| formula | symmetry | theory | energy above the ground-state hull [meV per atom] | cohesive energy Ec [eV/atom] | theoretical density [g cm⁻³] | formation energy E_f calculated with spin–orbit coupling (SOC) [eV/atom] |
|---|---|---|---|---|---|---|
| CaO14P4Sn3 | #14 | r²SCAN | 67 | 5.19 | 3.96 | -2.226 |